At the r2SCAN meta-GGA level, Ga substituting for Zn in MgZnO2 (Pmc21) (12.5% Ga) shows an a of 3.273 Å, a b-axis length of 5.627 Å, a lattice parameter c of 5.177 Å, an average distance from the dopant site to its 4 nearest neighbors of 1.883 Å and a relative change in volume per atom of 0.960 %.